{"compound": "monoclinic NbTeS4", "space_group": "P21/c", "method": "r²SCAN, for the best-conducting or the mean polarisation", "remark": "above a zero of ε1 at 2.31 eV that is too damped to count", "lowest plasmon excitation energy (polarization-averaged or polarized along the best-conducting direction) [eV]": 20.26}